Simulation summary

clean Ru(0001), surface Ru atom (bonded to H and 9 Ru; level with the adsorbate-free surface's top heavy atom; one of 3 alike) beside reacted W(NtBu)2(NMe2)2 (split into C10H24N3W (on Ru) and C2H6N (on Ru)), surface concentration Γ = 0.63 nm⁻² by r2SCAN ΔSCF on r2SCAN+rVV10 geometries (remark: its lab check passed, but had no case like this; other products may be lower) → Ru 3d5/2 BE (vs. E_F, one-point calibration to experiment) 279.64 eV, binding energy offset of the ruthenium 3d5/2 photoemission peak from the substrate's own peak -0.35 eV, ΔBE_initial(Ru 3d5/2) vs. substrate peak -0.30 eV, core-hole screening contribution to the Ru 3d5/2 BE shift relative to the substrate signal -0.05 eV
one added water molecule (whole or as two hydroxyls) in amorphous In-Zn oxide (In:Zn = 5:1), at a site beside a void where it rests at charge 0 as two hydroxyls, with O bonded to In at 2.14 Å, In at 2.16 Å, and O bonded to In at 2.29 Å, In at 2.29 Å, In at 2.34 Å by DFT-HSE06 (remark: a learned potential made the glass; not checked against measurements, and a related check on crystals missed; one site in one model; includes a lasting rearrangement of the glass) → energy of two hydroxyls relative to the intact molecule -1.20 eV
a-InGaZnO (In:Ga:Zn = 1:1:4), O atom (of a hydroxyl; neighbours Zn at 1.99 Å (which has 4 O), Zn at 2.03 Å (5 O); H at 0.969 Å; 0.97 Å from the defect) at interstitial H (charge -1; as a hydroxyl; nearest metals Zn at 2.4 Å, Zn at 2.4 Å, Ga at 3.1 Å, In at 3.4 Å and Ga at 3.4 Å) by DFT-r2SCAN (remark: not checked against measurements; a learned potential made the glass; metals trap two of the electrons, and in HSE06 such forms are almost never as stable as charge +1; without the cell's charged background, about 0.2 eV higher per unit of positive charge; with the core hole its sign may differ) → initial-state O 1s core-level binding energy shift relative to the O average in the defect-free film -0.21 eV, O 1s binding energy shift in the initial-state approximation, relative to the same atom without the defect 0.04 eV
electron-impact cracking of SiHClI gas to SiClI⁺ + H + 2e⁻ by ωB97M-V//ωB97X-D3(BJ) (remark: not checked against measurements) → thermochemical threshold at 0 K 11.05 eV